First-principles data

With PBEsol, we obtain for MgZr2O5 [Cmcm] (at 5 GPa) a unit-cell parameter a of 3.930 angstrom, a b lattice parameter of 10.27 angstrom, a lattice parameter c of 10.29 angstrom, a density ρ of 4.591 g cm⁻³, a mean distance to the closest neighbouring atom of 2.008 angstrom and a ⟨d⟩ from the Zr site to its 6 NNs of 2.087 angstrom.